First-principles data

Calculations on the band of the O-H stretch of weakly hydrogen-bonded OH bonded to two Zn (one mode per cell) at the reacting site before the step O-HfCl3* + H2O → O-HfCl2(OH)* + HCl (earlier: HfCl4 binds at O-H and loses Cl as HCl) on InGaZnO4 (amorphous, surface OH: 6.9 nm⁻²) (1.2 nm² per periodic cell) with rev-vdW-DF2 (remark: such values missed their lab check in r2SCAN+rVV10; one small patch, and a learned potential made the glass; other bonds also changed, which the equation doesn't show) yield a ν̃_harm of 3583 1/cm.
With DFT (PBEsol), we obtain for the band of the O-H stretch of OH bonded to Si (one mode per cell) at the reacting site before the step O-SiH2I* + H2O → O-SiH2(OH)* + HI (earlier: SiH2I2 binds at O-H and loses I as HI) on OH-terminated α-cristobalite SiO2(101) with 4.9 single Si-OH groups per nm² (1.6 nm² per periodic cell) (remark: such values missed their lab check in r2SCAN+rVV10) a ν̃_harm of 3735 1/cm.
Calculations on a substitutional scandium impurity at the hafnium site paired with a substitutional nitrogen impurity at the oxygen site in o-HfO2 (Pca21) (charge +3, at a 3-fold site of O, C1 symmetry, local vibrational mode: the 2nd highest of 2, an asymmetric O-N-O stretch) with PBEsol at r2SCAN's lattice (remark: its lab check passed, but had no case like this) yield a ν_harm of 922 1/cm.
Calculations on the band of the Si-H stretch of SiH bonded to three Si (3 modes per cell) beside the reacting site before the step SiHCl3(g) → SiCl3* + H* (at two bonded surface atoms (bare Si and bare Si)) on Si(110) surface with all other sites capped by H (1.3 nm² per periodic cell) with r2SCAN+rVV10 yield a harmonic freq. (intensity-weighted avg.) of 2137 1/cm, an anharmonicity-corrected wavenumber (Morse model) of 2057 1/cm and a harmonic wavenumber with deuterium substituted for hydrogen of 1537 1/cm.
Calculations on a gain peak (mostly the antisymmetric C-H stretch of CH3 bonded to C) in the infrared difference spectrum (after less before, reacting groups only, field normal to the surface, 20 cm-1 line width) of the step AlMe2(OiPr) → AlMe(OiPr)* + Me* on pristine Ru(0001) slab (1.0 nm² per periodic cell) with r2SCAN+rVV10 (remark: such values missed their lab check in r2SCAN+rVV10; the product may have lower forms) yield a ν̃_harm of 3103 1/cm.
With rev-vdW-DF2, we obtain for the band of the rock of CH3 bonded to N (mixed with the rock of CH3 bonded to C; the lower in wavenumber of 2 such; 4 modes per cell) at the reacting site after the step Hf(NEtMe)4 → Hf(NEtMe)3* + NEtMe* on adsorbate-free Ge(100) with tilted dimers in a p(2×2) arrangement (1.3 nm² per periodic cell) (remark: the product may have lower forms) a harmonic freq. (intensity-weighted avg.) of 1088 1/cm.
With DFT (PBEsol), we obtain for the band of the C-H stretch of CH bonded to two C and Ru (5 modes per cell) at the reacting site after the step N-H* + RuCp2 → N-Ru(C5H5)* + CpH on β-Si3N4(0001) with 6.0 NH2 and 6.0 NH per nm² (1.5 nm² cell) (remark: such values missed their lab check in r2SCAN+rVV10; the product may have lower forms) a harmonic freq. (intensity-weighted avg.) of 3130 1/cm.
Calculations on a substitutional beryllium impurity at the silicon site paired with a substitutional boron impurity at the silicon site in 4H-SiC (P63mc) (4H polytype, charge -1, C1 symmetry, local vibrational mode: the highest of 3, mainly a stretch of C-B) with r2SCAN meta-GGA (remark: may lie within the host's longitudinal optical band) yield a ν_harm of 976 1/cm and a mode wavenumber in the harmonic approximation (defect B as B-10 rather than B-11) of 998 1/cm.